Compound & Symmetry & Method & Remark & Result \\
\hline
NiAs-type PtSn & P6_3/mmc & r²SCAN & without LO-TO splitting & highest phonon wavenumber at q = 0 (without LO–TO splitting) 187 1/cm \\
SrLaAg2Ga2 & P-3m1 & SevenNet-0 (machine-learned potential) & - & average volume per atom 26 Å^3/atom \\